compound; system; theory; remark; result
low-density a-InGaZnO4 model with ρ = 5.24 g·cm⁻³; mean spectrum of 8 random O atoms, defect-free quenched configuration #8, spectral broadening 1 eV, measured ZnO peak used as the energy calibration standard; r²SCAN with half a core hole; "not checked against measurements; a learned potential made the glass"; peak cross-section of the O K-edge absorption (the only peak) 1.02 Mb
amorphous In-Ga-O with In:Ga = 2:1; O atom (neighbours Ga at 1.85 Å (which has 5 O), Ga at 2.05 Å (5 O), In at 2.18 Å (6 O), In at 2.29 Å (7 O)), defect-free quenched configuration #4, spectral broadening 1 eV, measured ZnO peak used as the energy calibration standard; r²SCAN with a full core hole; "not checked against measurements; a learned potential made the glass"; "peak cross-section of the O K-edge absorption (1st of 2 peaks) 0.90 Mb; peak cross-section of the O K-edge absorption (2nd of 2 peaks) 1.07 Mb"
amorphous Ga-Zn-O with Ga:Zn = 1:5; O atom (neighbours Ga at 2.03 Å (which has 5 O), Zn at 2.03 Å (4 O), Zn at 2.07 Å (4 O), Zn at 2.12 Å (4 O)), defect-free quenched configuration #6, spectral broadening 1 eV, measured ZnO peak used as the energy calibration standard; r²SCAN with half a core hole; "not checked against measurements; a learned potential made the glass"; "peak cross-section of the O K-edge absorption (1st of 2 peaks) 1.30 Mb; peak cross-section of the O K-edge absorption (2nd of 2 peaks) 0.68 Mb"
amorphous In-Ga-O with In:Ga = 1:5; O atom (neighbours Ga at 1.88 Å (which has 5 O), Ga at 1.91 Å (5 O), Ga at 1.95 Å (5 O)), defect-free quenched configuration #8, spectral broadening 1 eV, measured ZnO peak used as the energy calibration standard; r²SCAN with a full core hole; "not checked against measurements; a learned potential made the glass"; "peak cross-section of the O K-edge absorption (1st of 3 peaks) 0.98 Mb; peak cross-section of the O K-edge absorption (2nd of 3 peaks) 0.87 Mb; peak cross-section of the O K-edge absorption (3rd of 3 peaks) 0.82 Mb"
amorphous In-Ga-O with In:Ga = 1:2; O atom (neighbours In at 2.11 Å (which has 6 O), In at 2.20 Å (5 O), In at 2.24 Å (5 O), In at 2.29 Å (6 O)), defect-free quenched configuration #2, spectral broadening 1 eV, measured ZnO peak used as the energy calibration standard; LAK with a full core hole on r²SCAN geometries; "not checked against measurements; a learned potential made the glass"; "peak cross-section of the O K-edge absorption (1st of 4 peaks) 0.98 Mb; peak cross-section of the O K-edge absorption (2nd of 4 peaks) 0.68 Mb; peak cross-section of the O K-edge absorption (3rd of 4 peaks) 0.72 Mb; peak cross-section of the O K-edge absorption (4th of 4 peaks) 0.39 Mb"
amorphous In-Ga-Zn-O (In:Ga:Zn = 3:1:1); O atom (neighbours Ga at 1.82 Å (which has 4 O), In at 2.11 Å (6 O), In at 2.19 Å (5 O)), defect-free quenched configuration #7, spectral broadening 1 eV, measured ZnO peak used as the energy calibration standard; r²SCAN with a full core hole; "not checked against measurements; a learned potential made the glass"; "peak cross-section of the O K-edge absorption (1st of 2 peaks) 1.27 Mb; peak cross-section of the O K-edge absorption (2nd of 2 peaks) 0.36 Mb"
amorphous In-Zn-O with In:Zn = 2:1; O atom (neighbours Zn at 1.94 Å (which has 4 O), In at 2.15 Å (6 O), Zn at 2.21 Å (5 O), In at 2.23 Å (5 O)), defect-free quenched configuration #4, spectral broadening 1 eV, measured ZnO peak used as the energy calibration standard; r²SCAN with a full core hole; "not checked against measurements; a learned potential made the glass"; "peak cross-section of the O K-edge absorption (1st of 3 peaks) 1.02 Mb; peak cross-section of the O K-edge absorption (2nd of 3 peaks) 0.71 Mb; peak cross-section of the O K-edge absorption (3rd of 3 peaks) 0.53 Mb"
amorphous Ga-Zn-O with Ga:Zn = 1:2; "O atom (neighbours Zn at 1.82 Å (which has 3 O), Zn at 1.93 Å (4 O), Zn at 1.95 Å (5 O); 3.61 Å from the defect) at an O vacancy (charge +2; the missing O was bonded to 2 Ga and 2 Zn; nearest metals Zn at 2.1 Å, Ga at 2.5 Å, Ga at 2.6 Å, Ga at 2.6 Å and Zn at 2.7 Å), smeared by 1 eV, energy axis anchored to the peak position measured for ZnO"; LAK with a full core hole on r²SCAN geometries; "not checked against measurements; a learned potential made the glass"; "peak cross-section of the O K-edge absorption (1st of 3 peaks) 0.88 Mb; peak cross-section of the O K-edge absorption (2nd of 3 peaks) 0.70 Mb; peak cross-section of the O K-edge absorption (3rd of 3 peaks) 0.45 Mb"